First-principles data

Co2PtPd (space group Cmmm) was studied in DFT-PBE, where its lattice parameter along the a axis equals 5.365 Å, its unit-cell parameter b equals 7.448 Å, its unit-cell parameter c equals 2.680 Å, its density ρ equals 13.01 g/cc, its avg. NN distance rNN equals 2.657 Å and its d_min(Pt–first shell) equals 2.657 Å.
Within DFT-PBEsol, zinc indium selenide (space group Fmm2) is found to have a density ρ of 5.440 g/cc and an avg. NN distance rNN of 2.503 Å. When ZnIn2Se4 (defect chalcopyrite, I-4) is measured, the density is 5.44 g/cm³.